| Formula | Case | Theory | Remark | Result |
|---|---|---|---|---|
| a-Si3N4 surface bearing 4.3 NH2 groups and 4.3 NH groups per nm² | reaction [C11H19O2]* + Mo(CO)6 → [C11H19O2]Mo(CO)5* + CO at a full inhibitor layer of 2,2,6,6-tetramethyl-3,5-heptanedione (enol) (bound by Hthd + NH2* → C11H19O2* + NH3; 1.7 per nm²), in-plane cell area 1.16 nm², pressure of the gas 10 Pa | transition-state theory on ωB97M-V//r2SCAN+rVV10 | not checked against measurements; its edge-sharing tetrahedra may be unusually reactive; one patch of a glass that a learned potential made; the slab has a lower form; with estimated vibrations | activation energy for reaction out of the adsorbed state from the Arrhenius equation at 250 °C 1.96 eV; log10 of the first-order rate constant for reaction of the adsorbed species, in s⁻¹, at 250 °C -6.7; log10(k_−1/s⁻¹) for the reverse step at 250 °C 8.6; log10 of the fraction of impinging molecules that react at 250 °C -19.4 |
| a-HfO2 slab with 6.7 surface OH per nm² | reaction O-H* + GeH4 → O-GeH3* + H2, in-plane cell area 1.19 nm², pressure of the gas 10 Pa | transition-state theory on HSE06-D3(BJ)//r2SCAN+rVV10 | r2SCAN+rVV10 missed its lab check on sticking probabilities; one patch of a glass that a learned potential made | activation energy for reaction out of the adsorbed state from the Arrhenius equation at 250 °C 1.55 eV; log10 of the first-order rate constant for reaction of the adsorbed species, in s⁻¹, at 250 °C -4.6; log10(k_−1/s⁻¹) for the reverse step at 250 °C -0.1; log10 of the fraction of impinging molecules that react at 250 °C -14.6 |
| a-Ta2O5 slab with 4.7 surface OH per nm² | reaction [C2H3O2]* + Ru(tmm)(CO)3 → [C2H3O2]Ru(tmm)(CO)2* + CO (Ru(tmm)(CO)3 = tricarbonyl(trimethylenemethane)ruthenium) at a full inhibitor layer of acetic acid (bound by AcOH + OH* → C2H3O2* + H2O; 3.9 per nm²), less one molecule per cell,, in-plane cell area 1.27 nm², pressure of the gas 10 Pa | transition-state theory on HSE06-D3(BJ)//r2SCAN+rVV10 | not checked against measurements; from a constrained structure, not a true saddle; one patch of a glass that a learned potential made; the slab has a lower form; with estimated vibrations | activation energy for reaction out of the adsorbed state from the Arrhenius equation at 250 °C 1.79 eV; log10 of the first-order rate constant for reaction of the adsorbed species, in s⁻¹, at 250 °C -4.6; log10(k_−1/s⁻¹) for the reverse step at 250 °C 8.3; log10 of the fraction of impinging molecules that react at 250 °C -11.2 |
| bare Mo(110) | reaction Hf(NMe2)4 → C8H23HfN4* + H* (by C-H scission; Hf(NMe2)4 = tetrakis(dimethylamido)hafnium) at a full inhibitor layer of bis(dimethylamino)dimethylsilane (bound by SiMe2(NMe2)2 → SiC6H17N2* + ½ H2; 2.0 per nm²), 1.54 nm² cell, gas at 10 Pa | transition-state theory on optB88-vdW//r2SCAN+rVV10 | not checked against measurements; an unconfirmed saddle; the inhibitors move aside, over an unknown barrier; with estimated vibrations | activation energy for reaction out of the adsorbed state from the Arrhenius equation at 250 °C 1.47 eV; log10 of the first-order rate constant for reaction of the adsorbed species, in s⁻¹, at 250 °C -5.1; log10 of the fraction of impinging molecules that react at 250 °C -17.0 |
| bare copper(111) | reaction [CH3S]* + Ru(tmm)(CO)3 → [CH3S]Ru(tmm)(CO)2* + CO (Ru(tmm)(CO)3 = tricarbonyl(trimethylenemethane)ruthenium) at a full inhibitor layer of methanethiol (bound by MeSH → CH3S* + ½ H2; 6.1 per nm²), in-plane cell area 1.48 nm², pressure of the gas 10 Pa | transition-state theory on rev-vdW-DF2//r2SCAN+rVV10 | not checked against measurements; an unconfirmed saddle; with estimated vibrations | activation energy for reaction out of the adsorbed state from the Arrhenius equation at 250 °C 1.97 eV; log10 of the first-order rate constant for reaction of the adsorbed species, in s⁻¹, at 250 °C -5.9; log10(k_−1/s⁻¹) for the reverse step at 250 °C 7.1; log10 of the fraction of impinging molecules that react at 250 °C -20.0 |
| Cu2O(100) with a bridging OH density of 5.6 nm⁻², as a model of the native oxide on Cu | reaction Ru(tmm)(CO)3 → Ru(tmm)(CO)2* + CO (Ru(tmm)(CO)3 = tricarbonyl(trimethylenemethane)ruthenium) at a full inhibitor layer of acetylacetone (enol) (bound by Hacac + OH* → C5H7O2* + H2O; 2.8 per nm²), less one molecule per cell,, in-plane cell area 1.43 nm², pressure of the gas 10 Pa | transition-state theory on r2SCAN+rVV10 | not checked against measurements; from a constrained structure, not a true saddle; with estimated vibrations | activation energy for reaction out of the adsorbed state from the Arrhenius equation at 250 °C 1.45 eV; log10(A / s⁻¹) for the reaction from the adsorbed state at 250 °C 12.4; log10 of the first-order rate constant for reaction of the adsorbed species, in s⁻¹, at 250 °C -1.6; log10(k_−1/s⁻¹) for the reverse step at 250 °C 8.2; log10 of the fraction of impinging molecules that react at 250 °C -14.1 |
| a-SiO2 slab with 4.1 surface OH per nm² | reaction [C4H11O2Si]* + Mo(CO)6 → [C4H11O2Si]Mo(CO)5* + CO at a full inhibitor layer of butyltrihydroxysilane (bound by Si(nBu)(OH)3 + H* → SiC4H11O2* + H2O; 2.8 per nm²), less one molecule per cell,, in-plane cell area 1.45 nm², pressure of the gas 10 Pa | transition-state theory on r2SCAN+rVV10 | not checked against measurements; one patch of a glass that a learned potential made; the slab has a lower form; with estimated vibrations | activation energy for reaction out of the adsorbed state from the Arrhenius equation at 250 °C 1.33 eV; log10(A / s⁻¹) for the reaction from the adsorbed state at 250 °C 12.6; log10 of the first-order rate constant for reaction of the adsorbed species, in s⁻¹, at 250 °C -0.2; log10(k_−1/s⁻¹) for the reverse step at 250 °C 8.3; log10 of the fraction of impinging molecules that react at 250 °C -10.0 |
| a-WO3 with 4.1 OH/nm² (W native oxide model) | reaction O-H* + Hf(NMe2)4 → O-Hf(NMe2)3* + HNMe2 (Hf(NMe2)4 = tetrakis(dimethylamido)hafnium) at a full inhibitor layer of trimethoxy(propyl)silane (bound by Si(nPr)(OMe)3 + H* → SiC5H13O2* + CH4O; 2.0 per nm²), in-plane cell area 1.46 nm², pressure of the gas 10 Pa | transition-state theory on r2SCAN+rVV10 | not checked against measurements; from a constrained structure, not a true saddle; its electronic state is in doubt; one patch of a glass that a learned potential made; with estimated vibrations | activation energy for reaction out of the adsorbed state from the Arrhenius equation at 250 °C 0.83 eV; log10(A / s⁻¹) for the reaction from the adsorbed state at 250 °C 13.4; log10 of the first-order rate constant for reaction of the adsorbed species, in s⁻¹, at 250 °C 5.5 |